Simulation summary

r²SCAN+rVV10 run on otherwise H-terminated 4H-SiC(0001̄) with bilayer steps, reaction N2(g) → N2* (addition to dangling bonds; one N atom bonds to each site) at an atom of a step's edge and a top atom bonded to it (bare Si and bare C), 2.62 nm² simulation cell finished: d(N–Si) at the TS (bond formed) = 1.88 Å, d(N–C) at the TS (bond formed) = 1.86 Å, νi(TS), lower bound = 202 1/cm